DFT results

According to PET-OMat-S+D3(BJ) (machine-learned potential), Hg5S4Te in I-4 has a formation energy of -0.16 eV/atom.